DFT results

## HBr(aq), singlet
B3LYP-D4/C-PCM with 12 explicit outer waters results
remark: a species often fell apart among outer waters
count of donated hydrogen bonds to outer-sphere water: 0.00
number of H-bonds accepted from outer-shell waters: 0.00

## C<sub>2</sub>HF<sub>3</sub>O<sub>2</sub>(aq), singlet, protonated at carboxyl O; ligand, in any protonation state: trifluoroacetate
B3LYP-D4/C-PCM with 12 explicit outer waters results
remark: a species often fell apart among outer waters
count of donated hydrogen bonds to outer-sphere water: 1
number of H-bonds accepted from outer-shell waters: 2